DFT results

Sc11Ge10 (I4/mmm), neutral Sc vacancy, site 16n at 0 0.33 0.4, Sc-rich; r²SCAN; unrelaxed formation energy E<sub>f</sub>: 2.79 eV; ΔM<sub>tot</sub>: 0.0 μ_B
La<sub>2</sub>MgNiO<sub>6</sub> (No. 148), La-site Er, in the growth that favours it most; r²SCAN with HSE06 band edges (remark: further charges may be stable); formation energy at the VBM for charge state +2: 0.42 eV; formation energy at the VBM for charge state 0: 0.98 eV
ordered In<sub>0.125</sub>Ga<sub>0.875</sub>As (No. 216), In-site Mg; HSE06; transition level ε(0/-) measured from the VBM: 0.03 eV; transition level ε(0/-) measured down from the CBM: 1.02 eV
ordered CdSe<sub>0.5</sub>S<sub>0.5</sub> (No. 156), vacant Cd site, site 1b at 1/3 2/3 0.48; HSE06 (remark: further charges may be stable); transition level ε(2+/0) measured from the VBM: 0.52 eV; transition level ε(2+/0) measured down from the CBM: 1.22 eV; transition level ε(0/2-) measured from the VBM: 0.85 eV; transition level ε(0/2-) measured down from the CBM: 0.88 eV